Simulation summary

## Ca<sub>2</sub>Ir<sub>2</sub>RuAu (C2/m)
PET-OMat-S (machine-learned potential) results
cell volume per atom: 18.7 A^3/atom

## MgZnSiO<sub>4</sub> (Pmc2<sub>1</sub>), copper incorporated on the magnesium sublattice, 1 in 4
HSE06 hybrid DFT results
remark: doubtful
calculated largest gap near E<sub>F</sub>: 3.606 eV

## Ru<sub>4</sub>RhAl<sub>5</sub> (1 1 0) surface (P4/m), 9.4 Å film
HISS results
DOS within ~0.2 eV of E<sub>F</sub>: 0.389 states/eV per atom

## Hf<sub>3</sub>CoSi<sub>3</sub> (C2/m)
r2SCAN meta-GGA results
lattice parameter a: 9.811 angstrom
b: 3.805 angstrom
unit cell dimension c: 12.66 angstrom
∠(a, c) of the conventional cell: 110.5 deg

## Ca<sub>3</sub>MgSO<sub>3</sub> (Amm2)
DFT (PBEsol) results
formation enthalpy: -2.57 eV atom⁻¹

## W<sub>2</sub>MoVSe<sub>8</sub> (Pmm2)
vdW-DF2 results
DOS within ~0.4 eV of E<sub>F</sub>: 0.428 states/eV per atom

## Ba<sub>2</sub>SiO<sub>4</sub> (0 1 0) surface (P2<sub>1</sub>/m), 14.2 Å film
HLE16 results
ionization energy: 6.56 eV

## RhIn6 (P4/mmm)
r2SCAN+SOC results
DOS within ~0.4 eV of E<sub>F</sub>: 0.457 states/eV per atom

## AgAuS (P2<sub>1</sub>/m), tellurium incorporated on the sulfur sublattice, 1 in 12
r2SCAN+D4 results
calculated largest gap near E<sub>F</sub>: 0.604 eV
calculated HOMO-LUMO energy gap ΔE<sub>HL</sub>: 0.604 eV

## LaPdSn<sub>2</sub> (0 0 1) surface (Cmcm), 4.6 Å film
DFT (PBEsol) results
specific surface energy: 0.96 J/m2

## Ca<sub>2</sub>Pt<sub>7</sub>CuP<sub>3</sub> (I-4m2), neutral copper interstitial, 26-atom cell
DFT-LDA results
DOS within ~0.4 eV of E<sub>F</sub>: 0.415 states/eV per atom

## MgSc<sub>4</sub>C<sub>2</sub>S (P-6m2), neutral sulfur vacancy defect, 32-atom cell, from the pure elements
PET-OMat-S (machine-learned potential) results
defect formation enthalpy ΔH<sub>f</sub>: 3.81 eV